DFT results

[GGA-PBEsol] interfacial diffusion of Si at the Cu(111)/β-Si3N4(0001) coincidence interface, 9:1 supercell match, relative rotation 0°, with the strain (-0.3% and -0.3%) applied to Si3N4 (remark: the same calculation in r2SCAN missed its lab check; an idealized interface): energy of substitutional Si relative to the lowest-energy Si configuration there = 0.00 eV, relative stability of the Si_Cu–V_Cu pair (energy above the most stable Si state there) = 0.52 eV, ΔE_int for Si (interstitial or interstitialcy, relative to the most stable Si state there) = 0.47 eV
[GGA-PBEsol] Si diffusion along the Σ11 (332)[1-10] symmetric tilt grain boundary in bcc Mo (remark: the same calculation in r2SCAN missed its lab check): energy of substitutional Si relative to the lowest-energy Si configuration there = 0.00 eV, relative stability of the Si_Mo–V_Mo pair (energy above the most stable Si state there) = 1.31 eV, ΔE_int for Si (interstitial or interstitialcy, relative to the most stable Si state there) = 0.67 eV
[r²SCAN] Si diffusion along the coincidence interface of Rh(111) with bcc Ta(110), 6:5 lattice match, 19.5° rotation, strains of -0.4% and -2.4% in Ta (remark: this method missed its lab check; an idealized interface): energy of substitutional Si relative to the lowest-energy Si configuration there = 0.00 eV
[GGA-PBEsol] boundary diffusion of Si in fcc Rh along the Σ11 (113)[1-10] symmetric tilt boundary (remark: the same calculation in r2SCAN missed its lab check): energy of substitutional Si relative to the lowest-energy Si configuration there = 0.00 eV, relative stability of the Si_Rh–V_Rh pair (energy above the most stable Si state there) = 1.59 eV, ΔE_int for Si (interstitial or interstitialcy, relative to the most stable Si state there) = 1.23 eV
[r²SCAN] Si diffusion along the Al(111)/Ti-terminated TiN(111) coincidence interface, 13:12 supercell match, relative rotation 16.1°, with the strain (-1.7% and -1.7%) applied to TiN (remark: this method missed its lab check; an idealized interface): energy of substitutional Si relative to the lowest-energy Si configuration there = 0.00 eV, relative stability of the Si_Al–V_Al pair (energy above the most stable Si state there) = 0.57 eV, ΔE_int for Si (interstitial or interstitialcy, relative to the most stable Si state there) = 1.37 eV